First-principles data

Compound; Symmetry; Functional; Remark; Maximum local spin moment [μ_B]
PtIrBa2O6; Fm-3m; HSE06; not the ground state; 1.361